When sarcopside-type Ni3P2O8 (under an applied pressure of 6 GPa) is calculated with DFT-PBEsol (remark: doubtful), the hole effective mass (harmonic mean over directions) is 1.819 m_0.
When ordered Cd0.5Zn0.5Te (P3m1) (under uniaxial strain of -0.8% in the [1-100] direction) is calculated with DFT-PBE, the hole effective mass (harmonic mean over directions) is 0.207 m_0.
When NaYSn2O6 (P4/mmm) is calculated with DFT-PBEsol, the hole effective mass (harmonic mean over directions) is 1.536 m_0.
When delafossite AgTaN2 (R-3m) is calculated with LDA+U, the hole effective mass (harmonic mean over directions) is 0.317 m_0.